Calculated properties

Compound; Symmetry; Case; Functional; Remark; Specific surface energy [J m-2]
C1 Si3(001) slab; No. 63; 10.0 Å film; Tersoff (force field); -; 1.33
Ge1 Mn3(0001) slab; No. 194; 4.1 Å film; r²SCAN; doubtful: it includes the strain energy of another functional's geometry; 1.84
Au1 C2 Rb1(110) slab; No. 123; 6.3 Å film; SCAN; doubtful: it includes the strain energy of another functional's geometry; 0.16
Ag2 Al1(010) slab; No. 8; 5.8 Å film; HSE; doubtful: it includes the strain energy of another functional's geometry; 0.92